We ran harmonic transition-state theory on optB88-vdW//rev-vdW-DF2 on the reaction HI* → H* + I* on Rh(111) precovered with 1.3 hfac per nm² (1.57 nm² cell, hfac: hexafluoroacetylacetonate) (remark: the same calculation in rev-vdW-DF2 missed its lab check on clean surfaces' barriers; the saddle is mainly another motion than the bond's breaking) and found that its log₁₀ of the forward rate constant k<sub>f</sub> (s⁻¹) at 200 °C is 12.0, its log₁₀ of the forward rate constant k<sub>f</sub> (s⁻¹) at 300 °C is 12.2, its log₁₀ of the forward rate constant k<sub>f</sub> (s⁻¹) at 400 °C is 12.3 and its log10(k<sub>rev</sub>/s⁻¹) at 300 °C, per site at unit coverages is -2.4.
We ran DD-RSH-CAM on an Au interstitial in Al7 In1 N8 (space group Cm) (chemically ordered alloy) (remark: a lower state may be missing; a charge may not be stable; a further charge may be stable; this method missed its lab check) and found that its maximum stable charge state, q<sub>max</sub> is 4 e.
When HfO<sub>2</sub> in the tetragonal P42/nmc structure with Gd replacing 12.5% of the cations, charge-balanced by vacancies on 3.12% of the O sites (coherent with the (001) plane of the polar phase at +2% biaxial strain, in its own most stable orientation, one SQS supercell (Hf<sub>28</sub>Gd<sub>4</sub>O<sub>62</sub>)) is calculated with r2SCAN+rVV10 (remark: this method missed its lab check; the tetragonal cell is distorted, and is tetragonal only on average), the relative energy with respect to the ferroelectric Pca2_1 film is 0.7 meV per formula unit.
We ran r2SCAN ΔSCF on an As–Be defect pair (As<sub>Ga</sub>–Be<sub>Ga</sub>) in zinc-blende GaAs (charge -1, atom: Be with 4 As at 2.29 Å, part of the defect) (remark: such values missed their lab check, which had only other elements; one k-point can split like atoms by about 0.3 eV; less sure, as charge may have moved towards the hole) and found that its Be 1s core-level binding energy shift relative to substitutional Be on the Ga site in charge state -1 is 0.02 eV.
We ran r2SCAN on an In atom (bonded to 5 O; 3.88 Å from the defect) at interstitial H (charge -1; as a hydroxyl; nearest metals Ga at 2.4 Å, In at 2.4 Å, In at 2.5 Å, In at 2.7 Å and In at 3.5 Å) in amorphous indium gallium oxide with an atomic In:Ga ratio of 3:1 (remark: such values missed their lab check, which had only other elements; a learned potential made the glass; metals trap two of the electrons, and in HSE06 such forms are almost never as stable as charge +1; includes a lasting rearrangement of the glass) and found that its ¹¹⁵In nuclear quadrupole coupling constant (C_Q) is 309 MHz and its EFG tensor asymmetry is 0.41.
When the sublimation 1/2 In2(C8H15N2)2(Me)4(s) → InC10H21N2(g) (C8H15N2 has SMILES CC(C)(C)N=C1CCC[N-]1) (molecular crystal, space group P21/c, 4 formula units per primitive cell, hypothetical packing copied from the Al analogue) is calculated with rev-vdW-DF2 (remark: this method missed its lab check on differences between like compounds; the real compound may be bridged, and far less volatile; this functional's sublimation energies depend on the pseudopotentials), the static energy of sublimation ΔE<sub>sub</sub>, phonons and molecular vibrations excluded is 106.7 kJ mol⁻¹ and the ΔH<sub>subl</sub> at 298 K (est., static energy less 2RT) is 101.7 kJ mol⁻¹.
When a C atom (bonded to 2 H, C and S) of intact adsorbed EtSH on bare (010) face of beta-Ga<sub>2</sub>O<sub>3</sub> (θ = 0.73 nm⁻²) is calculated with r2SCAN ΔSCF on r2SCAN+rVV10 geometries (remark: not checked against measurements; the surface is metastable, as it has a lower form; at best metastable, as a reacted form is lower), the core-level C 1s binding-energy shift relative to C bonded to 2 H, C and S in gaseous EtSH is 0.18 eV, the initial-state part of the C 1s shift (relative to C bonded to 2 H, C and S in gaseous EtSH) is 1.48 eV and the final-state (screening) part of the C 1s shift (relative to C bonded to 2 H, C and S in gaseous EtSH) is -1.30 eV.
We ran r2SCAN on a Ga atom (neighbours O at 1.80, 1.86 and 1.92 Å; H at 1.65 Å; nearest metal Zn at 3.06 Å; 1.65 Å from the defect) at an O vacancy holding one H (charge +1; as H on metal; the missing O was bonded to 2 Ga and 1 Zn; nearest metals Zn at 1.9 Å, Ga at 2.0 Å, Ga at 2.5 Å, Ga at 3.1 Å and Ga at 3.2 Å) in amorphous Ga-Zn oxide (Ga:Zn = 2:1) (remark: not checked against measurements; a learned potential made the glass; without the cell's charged background, about 0.2 eV higher per unit of positive charge; with the core hole its sign may differ) and found that its Ga 1s XPS binding energy shift (initial-state approximation) referenced to the mean of all Ga sites in the defect-free film is 0.59 eV and its initial-state Ga 1s core-level binding energy shift relative to the same atom in the defect-free structure is 0.57 eV.
We ran HSE06 on interstitial Hf diffusion in wurtzite BeO (path: the lowest for long-range travel within one plane, charge +2) (remark: a rival form or path lies close; not checked against measurements) and found that its migration volume (positive if pressure raises the barrier) is 3.9 Å3, its biaxial strain sensitivity of the activation energy for migration, (001) plane, tension positive is -181 meV/%, its smallest signed change in migration barrier per unit tensile strain over all orientations, uniaxial stress along [100] is -170 meV/% and its largest (most positive) strain coefficient of the migration energy among orientations, under uniaxial tension along [100] is 65 meV/%.
We ran harmonic transition-state theory on RPBE//rev-vdW-DF2 on the reaction Ru(EtCp)(dmpd)* → Ru(EtCp)* + dmpd* on Ru(10-15) precovered with 5.9 O per nm² (1.69 nm² cell, dmpd: 2,4-dimethylpentadienyl) (remark: the layer rearranges into a higher form than its reference, and a lower one may exist; the barrier may be far too high, as the path may not begin at the reactant's lowest pose; the search may have missed a lower arrangement of the layer; may be too fast, as any rise to the separated fragments isn't counted) and found that its log₁₀ of the forward rate constant k<sub>f</sub> (s⁻¹) at 200 °C is 4.2, its log₁₀ of the forward rate constant k<sub>f</sub> (s⁻¹) at 300 °C is 5.8 and its log₁₀ of the forward rate constant k<sub>f</sub> (s⁻¹) at 400 °C is 6.9.
When H_i defect in amorphous In-Ga-Zn oxide, cation ratio In:Ga:Zn = 2:2:1 (number of atoms: 168, sample index: 8) is calculated with HSE06 (remark: a learned potential made the glass; the activation energy is too high, to judge by measurements), the long-range migration barrier from the lowest-energy site, charge state +1 is 1.05 eV.
When gaseous Ir(C2H5)(hfac)I(CO) (hfac: hexafluoroacetylacetonate) is calculated with ωB97X-D3(BJ), the μ<sub>tot</sub> is 2.83 D.
When a P interstitial in Al1 Ni3 (space group Pm-3m) (at 1 bar P2, assuming no compound formation) is calculated with r2SCAN (remark: not checked against measurements; run without spin, though r2SCAN would give the crystal moments; beyond the dilute limit, so only a formal value), the log10 of the phosphorus solubility (atoms per host atom) at 100 °C is 0.9.
We ran rev-vdW-DF2 on the reaction AlH(EtCp)* → AlH* + (EtCp)* on Al-terminated Ni2Al3(10-11) (remark: this method puts whole depositions too far uphill) and found that its energy change of the surface reaction, each species adsorbed on its own is -0.77 eV.
We ran r2SCAN+rVV10//rev-vdW-DF2 on RuO<sub>4</sub>* → RuO<sub>3</sub>* + O* on CsCl-type RuSi(110), Ru/Si termination, 4.1 N(CH<sub>3</sub>)<sub>2</sub> per nm² precoverage (A = 0.97 nm²) (remark: the same calculation in rev-vdW-DF2 missed its lab check on clean surfaces' barriers; the surface itself rearranges; the layer rearranges into a higher form than its reference, and a lower one may exist; an adsorbed state may be short-lived; only an estimate, as no saddle converged) and found that its E<sub>TS</sub> − E<sub>IS</sub>, with the adsorbed reactant as initial state is 0.89 eV.
When a Ti atom (bonded to 4 O, and to N of the surface) of intact adsorbed Ti(OMe)4 on β-Si3N4(0001) with 6.0 NH2 and 6.0 NH per nm² (coverage 0.67 per nm²) is calculated with r2SCAN ΔSCF on r2SCAN+rVV10 geometries (remark: not checked against measurements; less sure for a transition metal in a compound), the initial-state part of the Ti 2p3/2 shift (relative to Ti bonded to 4 O in gaseous Ti(OMe)4) is -0.23 eV.
We ran HSE06 (partly with r2SCAN force constants) + T-matrix and Boltzmann transport on a vacant Se lattice site in sphalerite ZnSe (q = +2, defect density 1×10²⁰ cm⁻³, without phonon-carrier scattering) (remark: the same calculation in r2SCAN missed its lab check on dopants that give free carriers; the defect's scattering is probably a little low; a lower structure may have been missed; this charge state may not be the stable one) and found that its phononic thermal conductivity k<sub>ph</sub> at 200 K is 12.0 W/m·K, its phononic thermal conductivity k<sub>ph</sub> at 400 K is 7.29 W/m·K and its phononic thermal conductivity k<sub>ph</sub> at 600 K is 5.20 W/m·K.
We ran PBEsol on rescaled r2SCAN geometries on a freestanding (110) thin film (t = 2.97 nm) of Al2 Au1 (space group Fm-3m) (14-layer slab at 300 K, current in the [001] direction) (remark: not checked against measurements) and found that its ballistic electrical conductance per unit transverse length is 23.7 G₀/nm, its area-normalized ballistic conductance is 0.617 ×10¹⁵ S/m², its specific ballistic conductance (G/A) divided by its bulk value is 0.831 and its CRTA conductivity divided by the bulk value at identical τ is 0.601.
We ran HSE06 band edges on the r2SCAN+rVV10 line-up on (0001)-oriented wurtzite Al<sub>0.67</sub>Sc<sub>0.33</sub>N between shorted (111)-oriented platinum electrodes (8 cation planes, ordered alloy, rarer cation in zigzag chains, fcc Pt strained to fit, abrupt single-domain slab, top electrode terminated by an Ti plane in place of its first Pt plane, P pointing away from the top interface) (remark: this method missed its lab check; an electrode reconstructed) and found that its electron SBH at the interface on the tail side of the polarization vector is 0.88 eV, its electron SBH at the interface on the head side of the polarization vector is 2.61 eV, its hole barrier height for polarization directed away from the interface is 3.46 eV and its depth of the valence-band maximum below the electrode Fermi level (P toward the interface) is 1.72 eV.
When an O atom (bonded to 2 In and 1 Ga; 3.19 Å from the defect) at an O vacancy with one H 2.3 Å away (charge -1; as H on metal; the missing O was bonded to 2 In and 2 Zn; the metals nearest to the vacant site are Zn at 1.6 Å, In at 1.8 Å, Zn at 1.9 Å, In at 2.3 Å and Ga at 3.4 Å) in melt-quenched amorphous InGaZnO<sub>4</sub> (quench rate 270 K/ps) is calculated with HSE06 on r2SCAN geometries (remark: such values missed their lab check; a learned potential made the glass; it may ionize in a larger cell; metals trap two of the electrons, and in HSE06 such forms are almost never as stable as charge +1), the ¹⁷O C_Q is 4.75 MHz.
We ran r2SCAN+rVV10 on NO adsorbed on the clean Pd(111) surface (molecularly adsorbed at 0.95 per nm²) and found that its net Bader charge of the adsorbate is -0.37 e, its change in work function on adsorption (ΔΦ) is 0.09 eV and its absolute Hirshfeld spin moment of the adsorbate is 0.00 μ_B.
When the short-circuited Cu(110)/Pca2_1-Hf<sub>0.5</sub>Zr<sub>0.5</sub>O<sub>2</sub>(001)/Cu(110) heterostructure (8 cation planes in the ordered alloy film, lattice mismatch taken up by straining the fcc copper, sharp-interface monodomain model, polarization relative to the cubic fluorite parent) is calculated with RPBE on r2SCAN+rVV10 geometries (remark: not checked against measurements), the through-thickness electric field in the film (positive along P, negative against it) is 2.6 MV/cm.
We ran r2SCAN+rVV10 on isolated Cu adatom on an unsupported 1T-SnS<sub>2</sub> monolayer (remark: at one charge the adatom has sunk in, nearly as a split interstitial; such values missed their lab check) and found that its charge-state transition level (2+/+) referenced to the VBM is -0.77 eV, its charge-state transition level (2+/+) under the CBM is 2.73 eV and its position of the +2/+1 defect transition level relative to E<sub>vac</sub> is -7.89 eV.
When an O atom (bonded to 3 Ga; 3.12 Å from the defect) at an O vacancy holding two H (charge +2; as one H on metal and a hydroxyl; the missing O was bonded to 2 Ga and 1 Zn; nearest metals Ga at 1.8 Å, Ga at 2.1 Å, Zn at 2.5 Å, Ga at 2.9 Å and Ga at 3.1 Å) in amorphous gallium zinc oxide with an atomic Ga:Zn ratio of 5:1 is calculated with HSE06 on r2SCAN geometries (remark: such values missed their lab check; a learned potential made the glass), the ¹⁷O C_Q is 4.93 MHz.
We ran r2SCAN with HSE06 band edges on a Cl atom occupying an As lattice site in Al8 As7 Sb1 (space group F-43m) (ordered alloy, 24g Wyckoff site, 4-fold Al coordination, average bond length 2.47 Å) and found that its charge-state transition level (2+/0) referenced to the VBM is 0.94 eV and its charge-state transition level (2+/0) under the CBM is 0.71 eV.
We ran LDA on Na-substituted perovskite KTaO<sub>3</sub> (1 Na on K sites per 8 formula units) (stress-free, space group Pm-3m, pseudocubic axes a ≤ b ≤ c) (remark: not checked against measurements) and found that its length of lattice vector a is 3.953 Å, its b is 3.953 Å, its unit cell parameter c is 3.953 Å, its formula-unit volume is 61.76 Å3 and its ⟨B–X–B⟩ angle (B = octahedral cation, X = bridging anion) is 179.7 degrees.
We ran transition-state theory on rev-vdW-DF2 with r2SCAN+rVV10's prefactor on an isolated Ta adatom on the bare TaC(100) surface (remark: the same calculation in r2SCAN+rVV10 missed its lab check on barriers) and found that its hop frequency per pathway in the easiest direction at 25 °C is 2.8e+07 s⁻¹, its hop frequency per pathway in the easiest direction at 100 °C is 3.1e+08 s⁻¹, its hop frequency per pathway in the easiest direction at 250 °C is 4.8e+09 s⁻¹ and its hop frequency per pathway in the easiest direction at 400 °C is 2.2e+10 s⁻¹.
When a single In-for-Ti substitution 5.1 Å under the mixed Si–Ti termination of Ti<sub>5</sub>Si<sub>3</sub>(0001) is calculated with rev-vdW-DF2 (remark: this method missed its lab check on pure metals), the reaction energy of In-for-Ti substitution by InH<sub>3</sub> gas, with 3/2 H<sub>2</sub>(g) and solid Ti as by-products is -0.27 eV.
We ran transition-state theory with Eckart tunneling on r2SCAN-D4//ωB97X-D3(BJ) on the abstraction reaction B(CH<sub>3</sub>)<sub>3</sub> + CF<sub>3</sub> → B(CH<sub>2</sub>)(CH<sub>3</sub>)<sub>2</sub> + CHF<sub>3</sub> in the gas phase and found that its decadic logarithm of the reaction rate constant in cm³ per molecule per second at 100 °C in the high-pressure limit is -15.3, its decadic logarithm of the reaction rate constant in cm³ per molecule per second at 200 °C in the high-pressure limit is -15.0, its decadic logarithm of the reaction rate constant in cm³ per molecule per second at 300 °C in the high-pressure limit is -14.8 and its decadic logarithm of the reaction rate constant in cm³ per molecule per second at 400 °C in the high-pressure limit is -14.6.
We ran HSE06 on a Cl–Si defect pair (Cl<sub>C</sub>–Si<sub>C</sub>) in 4H-SiC (space group P6<sub>3</sub>mc) (4H polytype, charge +2, spin 1/2, on the hexagonal site of C and the quasi-cubic site of C, about Cs symmetry, nucleus: Si with 4 C at 1.88 to 1.89 Å and 1 Si at 2.64 Å, 2.64 Å from the atom with the most spin, mean of 2 alike) and found that its Voronoi atomic spin population ρ is 0.047 electrons, its s-orbital spin population in the atom's PAW sphere is 0.003 electrons and its d-projected spin magnetization within the atom's PAW sphere is 0.013 electrons.
When a Zr atom (in C9H17N2Zr; bonded to 2 N and 5 C, and to 2 O of the surface) of the adsorbed product of the step ZrCp(NMe2)3 → Zr(C5H5)(NMe2)2* + NMe2* on bare monoclinic HfO2(-111) (coverage 0.76 per nm²) is calculated with r2SCAN+rVV10 (remark: the product may have lower forms), the shortest Zr–N bond length is 2.19 Å, the largest bonded Zr–N distance is 2.31 Å, the shortest Zr–C bond length is 2.55 Å, the largest bonded Zr–C distance is 2.56 Å, the shortest adsorbate–surface Zr–O distance is 1.97 Å and the d<sub>max</sub>(Zr–O) to the surface is 2.29 Å.
We ran HSE06 on r2SCAN geometries on an extra Na atom in amorphous GeSe (charge +1, Fermi level at mid-gap, mean over cells' lowest sites) (remark: not checked against measurements; a learned potential made the glass) and found that its dissolution energy with respect to a free Na atom is -2.71 eV.